First-principles data

clean monoclinic ZrO2(-111) slab, Cl atom (in Cl3Ti; bonded to Ti, and to 2 Zr of the surface) of the adsorbed product of the step TiCl3* → TiCl2* + Cl* (earlier: TiCl4 dissociates at its bond to Cl), adsorbed at a surface density of 0.75 × 10¹⁴ per cm² by r2SCAN+rVV10 (remark: the product may have lower forms) -> bond distance R(Cl–Ti) 2.97 angstrom, d_min(Cl_ads–Zr_surf) 2.71 angstrom, largest Cl(adsorbate)–Zr(surface) bond distance 3.01 angstrom, height along the surface normal, measured from the adsorbate-free slab's topmost heavy atom 0.9 angstrom
amorphous InGaZnO4 with 6.9 OH per nm², Cl atom (in Cl2HOTi; bonded to Ti; one of 2 alike) of the adsorbed product of the step O-TiCl3* + H2O → O-TiCl2(OH)* + HCl (earlier: TiCl4 binds at O-H and loses Cl as HCl), coverage 0.86 per nm² by r2SCAN+rVV10 (remark: one small patch, and a learned potential made the glass; the surface is metastable, as it has a lower form; the product may have lower forms) -> bond distance R(Cl–Ti) 2.25 angstrom, height along the surface normal, measured from the adsorbate-free slab's topmost heavy atom 2.5 angstrom
pristine cobalt (0001) substrate, Cl atom (bonded to Ti, and to 2 Co of the surface; one of 2 alike) of intact adsorbed TiCl4, adsorbed at a surface density of 1.19 × 10¹⁴ per cm² by r2SCAN+rVV10 -> bond distance R(Cl–Ti) 2.44 angstrom, interatomic distance of the Cl-Co bond (adsorbate to substrate) 2.45 angstrom, height along the surface normal, measured from the adsorbate-free slab's topmost heavy atom 2.2 angstrom